Computed values

ωB97M-V//ωB97X-D3(BJ) predicts that the reaction Rh(CO)3(g) + e⁻ → Rh(CO)2(g) + CO⁺(g) + 2e⁻ (remark: not checked against measurements) has a thermodynamic threshold (T = 0 K) of 15.47 eV.
RPBE//r²SCAN+rVV10 gives the reaction Zn* + 2 HCl(g) + N2H4(g) → Zn vacancy holding 2 H + ZnCl2(N2H4)(g) at a top Zn atom (originally bonded to 3 O) on ZnO(10-10) (wurtzite, P6_3mc, bare surface) (1.34 nm² surface cell) (remark: not checked against measurements) an overall reaction energy per removed atom of -2.27 eV.